Computed values

Si–O bond scission in aqueous Si(OH)₃-OSi(OH)₃, a molecular model of SiO₂, by H2O with the aid of H₃PO₄ (3 additional explicit water molecules, 1 M etchant, associative mechanism) was studied in ωB97M-V/C-PCM//B3LYP-D4 (remark: this method missed its lab check; the change with temperature is unreliable; a lower path may exist), where its log10 of the Eyring rate per bond in s⁻¹ (80 °C, 1 mol/L of etchant) equals -2.7 and its log10 of the Eyring rate per bond in s⁻¹ (160 °C, 1 mol/L of etchant) equals -2.0.